DFT results

With r2SCAN+rVV10, we obtain for the removal of one surface atom as GaF3(g) on surface formed by adsorbing HF on bare GaN(101̄0) at an areal density of 9.1 nm⁻² (periodic surface cell, 0.99 nm² in area) (remark: not checked against measurements; a rebuilt layer, which a real surface needn't reach; an upper bound) a lowest-energy removal cost among the sites examined, any ligands taken off the surface of 3.74 eV. Calculations on a C atom (bonded to 2 C and O, and to Al of the surface) of intact adsorbed acetylacetone (enol) on bare Al(111) slab (coverage 0.91 × 10¹⁴ cm⁻²) with PBEsol ΔSCF on r2SCAN+rVV10 geometries (remark: not checked against measurements) yield a core-level C 1s binding-energy shift (relative to C bonded to O and 2 C in gaseous Hacac, 1.31, 1.38 and 1.49 Å from its heavy neighbours, after adding the adsorbate-free surface's work function) of -3.14 eV. With r2SCAN-D4/SMD//B3LYP-D4, we obtain for the aqueous cleavage of the Ge-N bond of Ge(OH)3-NHGeH3 (a cluster model of germanium oxynitride) by OH⁻ (3 further explicit waters, etchant at 1 mol/L, associative path) (remark: this method missed its lab check) a free energy of the pre-reaction complex with respect to the isolated reactants at 25 °C of -5.7 kJ mol⁻¹, a free energy of TS1 (Ge–O formation with H transfer) relative to the isolated reactants at 25 °C of 21.8 kJ mol⁻¹, a Gibbs free energy of the first intermediate (adduct) relative to the separated reactants at 25 °C of -8.8 kJ mol⁻¹, a Gibbs free energy of the second transition state (H transfer) relative to the separated reactants at 25 °C of 10.0 kJ mol⁻¹, a free energy of intermediate 2 (an adduct) with respect to the isolated reactants at 25 °C of -1.3 kJ mol⁻¹ and a relative Gibbs energy of the third transition state (hydrogen transfer, 25 °C, separated reactants = 0) of -0.9 kJ mol⁻¹. Calculations on the reaction Ru(EtCp)(dmpd)* → Ru(cyclo[C(CH2CH3)CCHCHCH])(dmpd)* + H* on Ru(10-15) (dmpd: 2,4-dimethylpentadienyl) with harmonic transition-state theory on rev-vdW-DF2 (remark: this method missed its lab check on barriers; the barrier may be far too high, as the path may not begin at the reactant's lowest pose) yield a log10 of the forward rate coefficient in s⁻¹ at 200 °C of 3.3, a log10 of the forward rate coefficient in s⁻¹ at 300 °C of 5.0, a log10 of the forward rate coefficient in s⁻¹ at 400 °C of 6.1, a base-10 logarithm of the per-site reverse rate constant in s⁻¹ at 300 °C and unit coverages of -9.9 and a log₁₀ of the surface reaction probability per collision from the gas phase at 300 °C of 0.0. Calculations on single Ag atom on freestanding pristine monolayer 1T-TiS₂ (at the saddle point for penetration through the sheet) with r2SCAN+rVV10 yield an out-of-plane distance from the centre plane of the sheet of 0.18 angstrom, a QTAIM charge of Ag of 0.27 e, a local magnetic moment on the Ag atom from Hirshfeld partitioning of 0.01 μ_B, a total spin moment M_tot of 0.98 μ_B, a minimum Ag–S distance of 2.38 angstrom and a minimum Ag–Ti distance of 2.48 angstrom. Calculations on the aqueous cleavage of the Si-O bond of Si(C2H5)(OH)2-OSiH3 (a cluster model of a low-k film or a silane's monolayer) by HF (3 added explicit waters, c(etchant) = 1 mol/L, along the associative path) with ωB97M-V/SMD//B3LYP-D4 (remark: this method missed its lab check) yield a gas-phase electronic contribution to ΔG‡ at 25 °C of -19.8 kJ mol⁻¹, a contribution of implicit solvation to the free energy of activation at 25 °C of 13.4 kJ mol⁻¹, a zero-point component ΔE_ZPE of the Gibbs activation energy at 25 °C of 18.9 kJ mol⁻¹, a thermal enthalpy term in the activation free energy at 25 °C of -4.5 kJ mol⁻¹ and an entropic component of the activation free energy (−TΔS, 25 °C) of 62.2 kJ mol⁻¹. Calculations on SnF(H₂O)₃⁺ (aq) (sawhorse structure, 2S + 1 = 1) with B3LYP-D4/C-PCM with 12 explicit outer waters yield an av. Sn–F bond distance of 2.076 angstrom, a mean Sn–O(water) bond distance of 2.393 angstrom, a total number of HBs donated to the outer solvating waters of 6 and a n_HB accepted from outer-shell waters of 1. Calculations on an H atom (neighbours Ga at 1.52 Å (which has 3 O), Zn at 2.18 Å (4 O); nearest O at 2.04 and 2.60 Å) at an O vacancy holding one H (charge -1; as H on metal; the missing O was bonded to 1 In, 1 Ga and 2 Zn; nearest metals Ga at 1.2 Å, Ga at 1.7 Å, Ga at 2.8 Å, Zn at 3.0 Å and In at 3.3 Å) in amorphous InGaZnO₄ generated with a cooling rate of 3 K/ps with LAK on r2SCAN geometries (remark: such values missed their lab check, which had only other elements; a learned potential made the glass; it may ionize in a larger cell; metals trap two of the electrons, and in HSE06 such forms are almost never as stable as charge +1) yield a ²H quadrupole coupling constant C_Q of 0.082 MHz and an EFG tensor asymmetry of 0.12. Calculations on the gas-phase dissociative ionization e⁻ + GeMe3(SMe) → GeMe3 + SMe⁺ + 2 e⁻ with PBE0-D3(BJ)//ωB97X-D3(BJ) (remark: not checked against measurements) yield a thermodynamic threshold energy at 0 K of 12.43 eV. Calculations on the gas-phase dissociative electron attachment e⁻ + MoF5(NCO) → MoF4(NCO)⁻ + F with ωB97M-V//ωB97X-D3(BJ) (remark: not checked against measurements; far from the other functionals) yield a thermodynamic threshold energy at 0 K of -0.31 eV. With LAK on r2SCAN geometries, we obtain for a Zn atom (bonded to 4 O; 3.50 Å from the defect) at an O vacancy (charge +2; the missing O was bonded to 1 Ga and 3 Zn; nearest metals Zn at 1.9 Å, Zn at 2.4 Å, Ga at 2.8 Å, Zn at 3.0 Å and Zn at 3.1 Å) in amorphous InGaZnO_x (In/Ga/Zn molar ratio 1/3/6) (remark: such values missed their lab check; a learned potential made the glass) a ⁶⁷Zn quadrupole coupling constant (C_Q) of 47.1 MHz. With HSE06 on r2SCAN geometries, we obtain for an O atom (bonded to 1 In, 2 Ga and 1 Zn; 3.44 Å from the defect) at interstitial H (charge +1; as a hydroxyl; nearest metals In at 2.3 Å, Ga at 2.6 Å, In at 2.6 Å, In at 2.7 Å and Ga at 2.9 Å) in amorphous InGaZnO_x (In/Ga/Zn molar ratio 2/2/1) (remark: such values missed their lab check; a learned potential made the glass) a ¹⁷O quadrupole coupling C_Q (eQV_zz/h) of 3.33 MHz. Calculations on a Ga atom (with a share of the trapped electrons; neighbours O at 1.90, 1.92 and 1.94 Å; nearest metal Ga at 2.55 Å; 2.93 Å from the defect) at interstitial H (charge -1; as a hydroxyl; nearest metals Zn at 2.5 Å, Zn at 2.7 Å, Zn at 2.8 Å, Ga at 2.9 Å and Ga at 3.0 Å) in non-crystalline Ga-Zn oxide of metal composition Ga:Zn = 1:2 with r2SCAN (remark: such values missed their lab check; a learned potential made the glass; it may ionize in a larger cell; metals trap two of the electrons, and in HSE06 such forms are almost never as stable as charge +1) yield a ⁷¹Ga quadrupole coupling constant (C_Q) of -15.7 MHz and an EFG tensor asymmetry of 0.53. Calculations on Pb-doped anatase TiO₂ with 1 Pb on the Ti sublattice and 2 H at interstitial sites per 8 f.u. (most stable arrangement identified, cell fully relaxed at 0 GPa) with LDA (remark: the same calculation in r2SCAN+rVV10 missed its lab check; these methods wrongly put other TiO2 phases below rutile) yield a relative phase energy E − E(rutile) of -97.4 meV per formula unit. With HSE06 (partly with r2SCAN force constants) + T-matrix and Boltzmann transport, we obtain for the point defect Niᵢ in boron nitride [F4̄3m] (defect charge +2, spin moment 2 μ_B, concentration 1·10²⁰ cm⁻³, RTA solution at T = 300 K, neglecting scattering by free electrons and holes) (remark: the same calculation in r2SCAN missed its lab check on dopants that give free carriers; the defect's scattering is probably a little low; leaves out scattering by the defect's spin or reorientation) a phonon frequency at 50% thermal conductivity accumulation of 5.2 THz and a phonon mean free path Λ corresponding to a normalized cumulative thermal conductivity of 50% of 320 nm. With r2SCAN+rVV10, we obtain for hexamethyldisilazane adsorbed on pristine TiN(100) (1.16 nm² of surface per supercell) an adsorption-induced change in cell dipole moment, positive with the positive end outward of 0.22 e Å, a Δφ on adsorption of -0.37 eV, a ΔE_ZPE of adsorption of 0.03 eV and a harmonic-limit adsorption entropy at 250 °C, 1 bar of -203 J/(mol K).